First-principles data

r²SCAN+rVV10 with PBEsol's Born charges and ε∞ gives the perovskite phase of SrTiO3 ((110) film at +1% biaxial strain, space group Cc, pseudocubic axes a ≤ b, single domain at 0 K and fixed strain) (remark: this method missed its lab check; seems to include a switch that may be irreversible; the cell is polar, so this may be a frozen ferroelectric's response; its symmetry isn't settled; omits the quantum motion that keeps real SrTiO3 non-polar) a permittivity between fields of ±1 MV/cm (normal to the film) of 261, a polarization induced by 1 MV/cm (normal to the film, in the stiffer sense) of 14.22 μC/cm² and an energy density stored at 1 MV/cm (normal to the film, in the stiffer sense) of 5.30 J/cm³.

GGA-PBEsol gives zirconium-alloyed rutile TiO2 containing 1 Zr in place of Ti per 8 formula units ((001) film at +2% biaxial strain, space group P1, the ideal rutile cell's axes a ≤ b, single domain at 0 K and fixed strain) (remark: the same calculation in r2SCAN+rVV10 missed its lab check; functionals disagree on how polar it is; the cell is polar, so this may be a frozen ferroelectric's response; undoped rutile TiO2 comes out much too soft) a permittivity between fields of ±1 MV/cm (normal to the film) of 200, a polarization induced by 1 MV/cm (normal to the film, in the stiffer sense) of 17.24 μC/cm² and an energy density stored at 1 MV/cm (normal to the film, in the stiffer sense) of 8.37 J/cm³.

DFT-LDA predicts that Ruddlesden-Popper Sr5Ti4O13 ((001) film at +1% biaxial strain, space group Cmc21, the ideal Ruddlesden-Popper cell's axes a ≤ b, single domain at 0 K and fixed strain) (remark: the same calculation in r2SCAN+rVV10 missed its lab check; functionals disagree on how polar it is; the cell is polar, so this may be a frozen ferroelectric's response; its symmetry isn't settled) has a permittivity between fields of ±1 MV/cm (normal to the film) of 40.0, a polarization induced by 1 MV/cm (normal to the film) of 3.46 μC/cm² and an energy density stored at 1 MV/cm (normal to the film) of 1.72 J/cm³.

r²SCAN+rVV10 with PBEsol's Born charges and ε∞ predicts that Sn-doped CaTiO3 perovskite (2 Sn replacing Ti per 8 f.u.) (one quasi-random atomic arrangement, lattice vectors frozen at their stress-free values, symmetry P21, pseudo-cubic axes a, b, c from shortest to longest, one domain at 0 K) (remark: this method missed its lab check; r2SCAN+rVV10 overestimates undoped CaTiO3's permittivity) has a permittivity between fields of ±1 MV/cm (along b) of 117, a polarization induced by 1 MV/cm (along b) of 10.31 μC/cm² and an energy density stored at 1 MV/cm (along b) of 3.21 J/cm³.

GGA-PBEsol predicts that the 8-formula-unit perovskite CaTiO3 cell containing 2 La in place of Ca and 1 vacant Ca site (lowest arrangement found, stress-free, space group Pmm2, pseudocubic axes a ≤ b ≤ c, single domain at 0 K and fixed strain) (remark: the same calculation in r2SCAN+rVV10 missed its lab check; the perovskite cell's tilts and polarity may come from its cation order; the cell is polar, so this may be a frozen ferroelectric's response; r2SCAN+rVV10 overestimates undoped CaTiO3's permittivity) has a permittivity between fields of ±1 MV/cm (along a) of 139, a polarization induced by 1 MV/cm (along a) of 12.20 μC/cm² and an energy density stored at 1 MV/cm (along a) of 5.32 J/cm³.

DFT-LDA predicts that anatase TiO2 with 1 Ti replaced by Hf in a supercell of 16 formula units (stress-free, space group P-4m2, the ideal anatase cell's axes a ≤ b, single domain at 0 K and fixed strain) (remark: the same calculation in r2SCAN+rVV10 missed its lab check) has a permittivity between fields of ±1 MV/cm (along b) of 55.1, a polarization induced by 1 MV/cm (along b) of 4.79 μC/cm² and an energy density stored at 1 MV/cm (along b) of 2.37 J/cm³.

r²SCAN+rVV10 with PBEsol's Born charges and ε∞ predicts that Hf-doped SrTiO3 perovskite (6 Hf replacing Ti per 8 f.u.) (one quasi-random atomic arrangement, lattice vectors frozen at their stress-free values, symmetry P21, pseudo-cubic axes a, b, c from shortest to longest, one domain at 0 K) (remark: not checked against measurements; the cell is polar, so this may be a frozen ferroelectric's response; omits the quantum motion that keeps real SrTiO3 non-polar) has a permittivity between fields of ±1 MV/cm (along a) of 42.2, a polarization induced by 1 MV/cm (along a) of 3.65 μC/cm² and an energy density stored at 1 MV/cm (along a) of 1.82 J/cm³.

DFT-LDA gives Ruddlesden-Popper Sr4Ti3O10 with 4 Ca for Sr in 2 formula units (lowest arrangement found, stress-free, space group Aea2, the ideal Ruddlesden-Popper cell's axes a ≤ b, single domain at 0 K and fixed strain) (remark: the same calculation in r2SCAN+rVV10 missed its lab check; the Ruddlesden-Popper cell can't hold tilts that may lower it; the cell is polar, so this may be a frozen ferroelectric's response) a permittivity between fields of ±1 MV/cm (along b) of 88.6, a polarization induced by 1 MV/cm (along b, in the stiffer sense) of 6.77 μC/cm², an energy density stored at 1 MV/cm (along b, in the stiffer sense) of 3.19 J/cm³, a polarization induced by 1 MV/cm (along b, in the softer sense) of 8.74 μC/cm² and an energy density stored at 1 MV/cm (along b, in the softer sense) of 4.51 J/cm³.

r²SCAN+rVV10 with PBEsol's Born charges and ε∞ predicts that a SrTiO3–CaTiO3 perovskite superlattice with (111) orientation (2 and 2 cation planes in turn, stress-free, space group P1, pseudocubic axes a ≤ b ≤ c, single domain at 0 K and fixed strain) (remark: this method missed its lab check; functionals disagree on whether it's polar; seems to include a switch that may be irreversible; the cell is polar, so this may be a frozen ferroelectric's response; omits the quantum motion that keeps real SrTiO3 non-polar) has a permittivity between fields of ±1 MV/cm (normal to the layers) of 282, a polarization induced by 1 MV/cm (normal to the layers, in the stiffer sense) of 20.69 μC/cm², an energy density stored at 1 MV/cm (normal to the layers, in the stiffer sense) of 6.68 J/cm³, a polarization induced by 1 MV/cm (normal to the layers, in the softer sense) of 29.07 μC/cm² and an energy density stored at 1 MV/cm (normal to the layers, in the softer sense) of 6.63 J/cm³.

r²SCAN+rVV10 with PBEsol's Born charges and ε∞ gives rutile TiO2 with 2 Y for Ti and 1 O vacancy in 8 formula units (lowest arrangement found, (101) film clamped to the lattice of MoO2, space group P1, the ideal rutile cell's axes, single domain at 0 K and fixed strain) (remark: this method missed its lab check; undoped rutile TiO2 comes out much too soft) a permittivity between fields of ±1 MV/cm (normal to the film) of 39.7, a polarization induced by 1 MV/cm (normal to the film, in the stiffer sense) of 3.39 μC/cm² and an energy density stored at 1 MV/cm (normal to the film, in the stiffer sense) of 1.68 J/cm³.

r²SCAN+rVV10 with PBEsol's Born charges and ε∞ predicts that Zr-doped SrTiO3 perovskite (1 Zr replacing Ti per 4 f.u.) ((110) film, 0% biaxial strain, space group P1, pseudocubic axes with a ≤ b, single domain, T = 0 K, constant strain) (remark: this method missed its lab check; for one orientation of the dopants; seems to include a switch that may be irreversible; the cell is polar, so this may be a frozen ferroelectric's response; omits the quantum motion that keeps real SrTiO3 non-polar) has a permittivity between fields of ±1 MV/cm (normal to the film) of 225, a polarization induced by 1 MV/cm (normal to the film, in the stiffer sense) of 5.90 μC/cm² and an energy density stored at 1 MV/cm (normal to the film, in the stiffer sense) of 2.78 J/cm³.

GGA-PBEsol predicts that B-doped rutile TiO2 with 1 B replacing Ti and 1 interstitial H per 8 formula units (lowest-energy configuration found, relaxed to zero stress, space group P1, ideal rutile axes with a ≤ b, single domain at 0 K and constant strain) (remark: the same calculation in r2SCAN+rVV10 missed its lab check; the cell is polar, so this may be a frozen ferroelectric's response; undoped rutile TiO2 comes out much too soft) has a permittivity between fields of ±1 MV/cm (along b) of 95.3, a polarization induced by 1 MV/cm (along b, in the stiffer sense) of 8.34 μC/cm², an energy density stored at 1 MV/cm (along b, in the stiffer sense) of 4.20 J/cm³, a polarization induced by 1 MV/cm (along b, in the softer sense) of 8.36 μC/cm² and an energy density stored at 1 MV/cm (along b, in the softer sense) of 4.22 J/cm³.